{"compound": "BaCo2TaO6", "space_group": "P1, triclinic", "method": "r2SCAN+U", "D_calc [g/cc]": 5.93}
{"compound": "Ba2PbCl6", "space_group": "P-62m, hexagonal", "method": "r2SCAN+rVV10", "volume per atom [Å³/atom]": 27.3}
{"compound": "BaAs2", "space_group": "C2/c, monoclinic", "method": "r2SCAN+rVV10", "formation energy from the elements [eV/atom]": -0.95}
{"compound": "TlMo3Te3", "space_group": "P6_3/m, hexagonal", "method": "r2SCAN+rVV10", "magnetization M [μ_B/atom]": 0.00}
{"compound": "NaScTi2O6", "space_group": "R3", "method": "DFT-HSE06", "calculated direct band gap [eV]": 4.95}
{"compound": "KTi2F7", "space_group": "P4/m, tetragonal", "method": "r2SCAN+U", "D_calc [g/cc]": 2.83}
{"compound": "Pb2Bi4Sb2Te11", "space_group": "R3m", "method": "DFT-r2SCAN", "D_calc [g/cc]": 7.13, "formation energy ΔEcp relative to the most competing phases [meV per atom]": 5, "atomization energy per atom [eV/atom]": 2.64}
{"compound": "Ca3Si2B12", "space_group": "Cmmm, orthorhombic", "method": "DFT-r2SCAN", "shear modulus of elasticity [GPa]": 86, "elastic modulus (E) [GPa]": 213}
{"compound": "CsBaF3", "space_group": "R3c, rhombohedral", "method": "r2SCAN0", "magnetization M [μ_B/atom]": 0.00}
{"compound": "CuCdBS3", "space_group": "C222_1, orthorhombic", "method": "HSEsol", "magnetization M [μ_B/atom]": 0.00}
{"compound": "Y2FeSnO7", "space_group": "Imma", "method": "r2SCAN+U", "D_calc [g/cc]": 5.79, "formation energy ΔEcp relative to the most competing phases [meV per atom]": 34, "total DOS at the Fermi energy [per eV per atom]": 0.15}
{"compound": "HgZr2O4F2", "space_group": "C2/m, monoclinic", "method": "r2SCANh", "formation energy from the elements [eV/atom]": -3.03}
{"compound": "K4V13O8F14", "space_group": "Cmmm, orthorhombic", "method": "r2SCAN+U", "formation energy from the elements [eV/atom]": -2.64}
{"compound": "Cu3Ga", "space_group": "Pm-3m", "method": "DFT-r2SCAN", "formation energy from the elements [eV/atom]": -0.10}
{"compound": "LiBe6H13", "space_group": "P2_1, monoclinic", "method": "DFT-r2SCAN", "magnetization M [μ_B/atom]": 0.00}
{"compound": "GdTe2", "space_group": "Cmcm, orthorhombic", "method": "DFT-r2SCAN", "D_calc [g/cc]": 7.21, "formation energy ΔEcp relative to the most competing phases [meV per atom]": 39, "atomization energy per atom [eV/atom]": 4.21, "total DOS at the Fermi energy [per eV per atom]": 0.28}
{"compound": "Ba2TiMoO6", "space_group": "P4/mmm", "method": "DFT-r2SCAN", "magnetization M [μ_B/atom]": 0.00}
{"compound": "Rb2SiAs2", "space_group": "Ibam, orthorhombic", "method": "DFT-HSE06", "calculated band gap [eV]": 1.71}
{"compound": "ZrH2Si2O5", "space_group": "C2, monoclinic", "method": "r2SCAN+D4", "calculated smallest direct bandgap minus fundamental bandgap of an isolated layer [eV]": 0.00, "isolated-layer ionization energy IE (work function if metallic) [eV]": 8.04, "vacuum level difference across the freestanding monolayer [eV]": 0.00, "calculated Eg(monolayer) − Eg(bulk) [eV]": 0.43, "2D magnetization M2D of a freestanding layer [μB per nm²]": 0}
{"compound": "BaHg2Sn2", "space_group": "I4/mmm, tetragonal", "method": "DFT-r2SCAN", "magnetization M [μ_B/atom]": 0.00}
{"compound": "Cs2SrTl4Bi2", "space_group": "I4/mmm", "method": "DFT-PBE", "volume per atom [Å³/atom]": 43.3}
{"compound": "In6IrO12", "space_group": "R-3, rhombohedral", "method": "DFT-r2SCAN", "D_calc [g/cc]": 7.66, "formation energy ΔEcp relative to the most competing phases [meV per atom]": 22, "atomization energy per atom [eV/atom]": 4.52}
{"compound": "Ca2Rh2In", "space_group": "P4/mbm", "method": "DFT-r2SCAN", "shear modulus of elasticity [GPa]": 35, "elastic modulus (E) [GPa]": 92}
{"compound": "InAlPoTe4", "space_group": "I-4, tetragonal", "method": "r2SCAN+rVV10", "volume per atom [Å³/atom]": 33.9}